Simulation summary

1. SrAu2F8 [I-4]: DFT-r2SCAN single-axis rms displacement u_rms (Sr, 298 K) 0.134 angstrom, single-axis rms displacement u_rms (Au, 298 K) 0.127 angstrom, single-axis rms displacement u_rms (F, 298 K) 0.173 angstrom
2. NiCo2SiO4 [Cm]: r2SCAN+U single-axis rms displacement u_rms (Ni, 298 K) 0.091 angstrom, single-axis rms displacement u_rms (Co, 298 K) 0.089 angstrom, single-axis rms displacement u_rms (Si, 298 K) 0.074 angstrom, single-axis rms displacement u_rms (O, 298 K) 0.088 angstrom
3. lithium rubidium molybdate (RbLiMoO4) [Cc]: DFT-r2SCAN single-axis rms displacement u_rms (Rb, 298 K) 0.155 angstrom, single-axis rms displacement u_rms (Li, 298 K) 0.137 angstrom, single-axis rms displacement u_rms (Mo, 298 K) 0.111 angstrom, single-axis rms displacement u_rms (O, 298 K) 0.160 angstrom
4. tin dithiocyanate (Sn(SCN)2) [P-1]: r2SCAN+rVV10 single-axis rms displacement u_rms (Sn, 298 K) 0.170 angstrom, single-axis rms displacement u_rms (C, 298 K) 0.159 angstrom, single-axis rms displacement u_rms (N, 298 K) 0.198 angstrom, single-axis rms displacement u_rms (S, 298 K) 0.180 angstrom
5. InGeAsS [P3m1]: r2SCAN+rVV10 single-axis rms displacement u_rms (In, 298 K) 0.120 angstrom, single-axis rms displacement u_rms (Ge, 298 K) 0.112 angstrom, single-axis rms displacement u_rms (As, 298 K) 0.110 angstrom, single-axis rms displacement u_rms (S, 298 K) 0.120 angstrom
6. ZnAl4S7 [Pmn21]: r2SCAN+rVV10 single-axis rms displacement u_rms (Zn, 298 K) 0.134 angstrom, single-axis rms displacement u_rms (Al, 298 K) 0.101 angstrom, single-axis rms displacement u_rms (S, 298 K) 0.113 angstrom
7. Sr(VO)2(PO4)2 [Fdd2]: r2SCAN+U single-axis rms displacement u_rms (Sr, 298 K) 0.085 angstrom, single-axis rms displacement u_rms (V, 298 K) 0.064 angstrom, single-axis rms displacement u_rms (P, 298 K) 0.061 angstrom, single-axis rms displacement u_rms (O, 298 K) 0.083 angstrom
8. SrWON2 [Pca21]: DFT-r2SCAN single-axis rms displacement u_rms (Sr, 298 K) 0.081 angstrom, single-axis rms displacement u_rms (W, 298 K) 0.055 angstrom, single-axis rms displacement u_rms (O, 298 K) 0.088 angstrom, single-axis rms displacement u_rms (N, 298 K) 0.081 angstrom
9. B3AsO6 [C2]: DFT-r2SCAN single-axis rms displacement u_rms (B, 298 K) 0.083 angstrom, single-axis rms displacement u_rms (As, 298 K) 0.089 angstrom, single-axis rms displacement u_rms (O, 298 K) 0.107 angstrom
10. CuSeO4 [P-1]: DFT-r2SCAN single-axis rms displacement u_rms (Cu, 298 K) 0.110 angstrom, single-axis rms displacement u_rms (Se, 298 K) 0.098 angstrom, single-axis rms displacement u_rms (O, 298 K) 0.130 angstrom
11. AgMgAsO4 [I-4]: DFT-r2SCAN single-axis rms displacement u_rms (Ag, 298 K) 0.146 angstrom, single-axis rms displacement u_rms (Mg, 298 K) 0.105 angstrom, single-axis rms displacement u_rms (As, 298 K) 0.098 angstrom, single-axis rms displacement u_rms (O, 298 K) 0.125 angstrom
12. InAl4Sb5 [Imm2]: r2SCAN+rVV10 single-axis rms displacement u_rms (In, 298 K) 0.117 angstrom, single-axis rms displacement u_rms (Al, 298 K) 0.108 angstrom, single-axis rms displacement u_rms (Sb, 298 K) 0.103 angstrom